Simulation summary

Crystal & System & Method & Remark & Result \\
\hline
the gas-phase reaction SiMe3(NMe2) + H2O → SiMe3(OH) + HNMe2 & - & ωB97M-V//PBE0-D3(BJ) & not checked against measurements & reaction enthalpy at 298 K -44.6 kJ/mol; Gibbs energy of reaction at 298 K and 1 bar -51 kJ/mol; Gibbs energy of reaction at 500 K and 1 bar -57 kJ/mol; Gibbs energy of reaction at 700 K and 1 bar -62 kJ/mol \\
gas-phase protolysis Ir(C2H4)2Cp + HCl → Ir(C2H4)2Cl + CpH & - & r2SCAN-D4//ωB97X-D3(BJ) & the same calculation in ωB97M-V missed its lab check on transition metals' reaction enthalpies & reaction enthalpy at 298 K 103.2 kJ/mol \\
gas-phase reaction Hf(nBu)Cl3 → HfHCl3 + C4H8 & C4H8: 1-butene & r2SCAN-D4//PBE0-D3(BJ) & not checked against measurements & reaction enthalpy at 298 K 137.2 kJ/mol \\
the gas-phase reaction WOCl4 → WCl4 + O & - & r2SCAN-D4//PBE0-D3(BJ) & not checked against measurements & reaction enthalpy at 298 K 610.4 kJ/mol \\
gas-phase formation of SiHCl$_{3}$ and BH$_{2}$Cl from SiCl$_{4}$ and BH$_{3}$ via ligand exchange & - & ωB97M-V//ωB97X-D3(BJ) & not checked against measurements & reaction enthalpy at 298 K -10.7 kJ/mol; Gibbs energy of reaction at 100 °C and 1 bar -21.6 kJ/mol; Gibbs energy of reaction at 200 °C and 1 bar -24.3 kJ/mol; Gibbs energy of reaction at 300 °C and 1 bar -27.0 kJ/mol; Gibbs energy of reaction at 400 °C and 1 bar -29.6 kJ/mol \\
gas-phase reaction BH2(nPr) → BH + C3H8 & - & CCSD(T)//PBE0-D3(BJ) & not checked against measurements & reaction enthalpy at 298 K 333.4 kJ/mol \\
gas-phase reaction GaMe2(OtBu) → GaMe2(OH) + Me2C=CH2 & - & ωB97M-V//PBE0-D3(BJ) & not checked against measurements & reaction enthalpy at 298 K 57.6 kJ/mol; Gibbs energy of reaction at 298 K and 1 bar 3 kJ/mol; Gibbs energy of reaction at 500 K and 1 bar -36 kJ/mol; Gibbs energy of reaction at 700 K and 1 bar -74 kJ/mol \\
gas-phase reaction Ni(acac)2 → Ni(acac) + acac & acac: acetylacetonate & optB88-vdW//PBE0-D3(BJ) & not checked against measurements; a ground state's spin is unsure & reaction enthalpy at 298 K 385.7 kJ/mol \\
gas-phase reaction Sn(NEt2)2 → SnH(NEt2) + EtN=CHMe & - & CCSD(T)//PBE0-D3(BJ) & not checked against measurements & reaction enthalpy at 298 K 103.4 kJ/mol \\
gas-phase reaction Al(C2H5)2(acac) → AlH(C2H5)(acac) + C2H4 & acac: acetylacetonate & RPBE//PBE0-D3(BJ) & not checked against measurements & reaction enthalpy at 298 K 94.9 kJ/mol \\
gas-phase reaction HN(CH3)2 → CH3NH + CH3 & - & r2SCAN-D4//PBE0-D3(BJ) & - & reaction enthalpy at 298 K 303.4 kJ/mol \\
gas-phase reaction Sb(OiPr)3 → Sb(OH)(OiPr)2 + propene & - & CCSD(T)//PBE0-D3(BJ) & not checked against measurements & reaction enthalpy at 298 K 58.6 kJ/mol \\
the gas-phase reaction ReO3(OtBu) → ReO3(OH) + Me2C=CH2 & - & ωB97M-V//PBE0-D3(BJ) & not checked against measurements & reaction enthalpy at 298 K 87.0 kJ/mol; Gibbs energy of reaction at 298 K and 1 bar 33 kJ/mol; Gibbs energy of reaction at 500 K and 1 bar -6 kJ/mol; Gibbs energy of reaction at 700 K and 1 bar -44 kJ/mol \\
gas-phase reaction AsH2(NEtMe) → AsH3 + MeN=CHMe & - & PBE0-D3(BJ) & not checked against measurements & reaction enthalpy at 298 K 46.9 kJ/mol; reaction entropy at 298 K and 1 bar 156 J/(mol K) \\
the gas-phase ligand exchange Ni(EtCp)2 + AlH3 → NiH(EtCp) + AlH2(EtCp) & - & r2SCAN-D4//ωB97X-D3(BJ) & not checked against measurements & reaction enthalpy at 298 K 82.9 kJ/mol \\
gas-phase HI activation by Ni(CO)$_{3}$ through oxidative addition to yield NiHI(CO)$_{3}$ & - & r2SCAN-D4//ωB97X-D3(BJ) & the same calculation in ωB97M-V missed its lab check on transition metals' reaction enthalpies; the path may end in a higher isomer of the product & reaction enthalpy at 298 K -26.6 kJ/mol \\
gas-phase formation of TaH(CH$_{3}$)$_{3}$Cl and SiH$_{3}$SiH$_{2}$Cl from Ta(CH$_{3}$)$_{3}$Cl$_{2}$ and Si$_{2}$H$_{6}$ via ligand exchange & - & PW6B95-D3(BJ)//ωB97X-D3(BJ) & not checked against measurements & reaction enthalpy at 298 K 99.1 kJ/mol \\
the gas-phase ligand exchange RhF6 + SiH2Cl2 → RhClF5 + SiH2ClF & - & r2SCAN-D4//ωB97X-D3(BJ) & not checked against measurements & reaction enthalpy at 298 K -73.9 kJ/mol \\
gas-phase reaction HfCl4 + H2S → HfCl3(SH) + HCl & - & ωB97M(2)//PBE0-D3(BJ) & not checked against measurements & reaction enthalpy at 298 K 65.0 kJ/mol \\
gas-phase SiH$_{2}$Cl$_{2}$ activation by CuCl through oxidative addition to yield Cu(SiH$_{2}$Cl)Cl$_{2}$ & - & CCSD(T)//ωB97X-D3(BJ) & the same calculation in ωB97M-V missed its lab check on transition metals' reaction enthalpies; a large T1 diagnostic; a species has a lower, rearranged form; a species is a high-lying triplet, not what would really form & reaction enthalpy at 298 K 209.5 kJ/mol \\
gas-phase reaction Pt(CH$_{2}$CHCH$_{2}$)$_{2}$ + CH$_{3}$OH → Pt(CH$_{2}$CHCH$_{2}$)(CH$_{3}$O) + CH$_{3}$CHCH$_{2}$ & - & CCSD(T)//ωB97X-D3(BJ) & the same calculation in ωB97M-V missed its lab check on transition metals' reaction enthalpies & reaction enthalpy at 298 K 67.8 kJ/mol \\
the gas-phase reaction SiHCl3 → SiCl2 + HCl & - & r2SCAN-D4//PBE0-D3(BJ) & - & reaction enthalpy at 298 K 243.1 kJ/mol \\
gas-phase protolysis Ir(acac)(cod) + CH3OH → Ir(CH3O)(cod) + Hacac & Hacac: acetylacetone (enol), acac: acetylacetonate, cod: 1,5-cyclooctadiene & PW6B95-D3(BJ)//ωB97X-D3(BJ) & the same calculation in ωB97M-V missed its lab check on transition metals' reaction enthalpies & reaction enthalpy at 298 K 144.8 kJ/mol \\
gas-phase reaction SiCl(CH3)3 + cyclo[NHSiH2NHSiH2] → Si(CH3)3(cyclo[NSiH2NHSiH2]) + HCl & second reactant: a molecular model of a silazane ring of two Si; surface modeled: silicon nitride & CCSD(T)//ωB97X-D3(BJ) & not checked against measurements; a structure keeps a stray imaginary mode & reaction enthalpy at 298 K 23.2 kJ/mol \\
gas-phase reaction GaCl2(NiPr2) → GaCl2(NHiPr) + propene & - & CCSD(T)//PBE0-D3(BJ) & not checked against measurements & reaction enthalpy at 298 K 67.5 kJ/mol \\
gas-phase reaction Mg(NEt2)2 + H2O → Mg(NEt2)(OH) + HNEt2 & - & ωB97M(2)//PBE0-D3(BJ) & not checked against measurements & reaction enthalpy at 298 K -54.6 kJ/mol \\
gas-phase abstraction from NbCl$_{5}$ by CH$_{3}$ to form NbCl$_{4}$ and CH$_{3}$Cl & - & CCSD(T)//ωB97X-D3(BJ) & the same calculation in ωB97M-V missed its lab check on transition metals' reaction enthalpies & reaction enthalpy at 298 K -66.6 kJ/mol \\
the gas-phase oxidative addition Mo(CO)5 + H2O → MoH(OH)(CO)5 & - & PW6B95-D3(BJ)//ωB97X-D3(BJ) & the same calculation in ωB97M-V missed its lab check on transition metals' reaction enthalpies & reaction enthalpy at 298 K 38.3 kJ/mol \\
the gas-phase silylation GeH4 + SiH4 → GeH3SiH3 + H2 & - & PW6B95-D3(BJ)//ωB97X-D3(BJ) & not checked against measurements & reaction enthalpy at 298 K -2.6 kJ/mol \\
gas-phase reaction Zr(OMe)3(OEt) → Zr(OH)(OMe)3 + C2H4 & - & r2SCAN-D4//PBE0-D3(BJ) & not checked against measurements & reaction enthalpy at 298 K 69.6 kJ/mol \\
addition channel of the gas-phase WO$_{2}$Cl$_{2}$ + CH$_{4}$ reaction leading to W(CH$_{3}$O)(OH)Cl$_{2}$ & - & PW6B95-D3(BJ)//ωB97X-D3(BJ) & not checked against measurements; strong spin-orbit coupling is left out & reaction enthalpy at 298 K 201.9 kJ/mol \\
the gas-phase reaction Ti(C5Me5)(OMe)3 + H2O → Ti(C5Me5)(OH)(OMe)2 + MeOH & - & ωB97M(2)//PBE0-D3(BJ) & not checked against measurements & reaction enthalpy at 298 K 11.4 kJ/mol \\